{"formula": "rhombohedral SrNi(SO4)2", "sg": "R-3, #148", "case": "600 K", "xc": "r2SCAN+U", "a-axis lattice thermal conductivity [W/mK]": 1.6, "κ_lat (b axis) [W/mK]": 1.6, "κL along c [W/mK]": 1.1}